formula	space group	case	functional	workfunction [eV]
K₆AlAs₂(100) surface	Ibam, orthorhombic	-	DFT-r2SCAN	2.42
TaAsS	Immm	(001) surface	r2SCAN+rVV10	5.00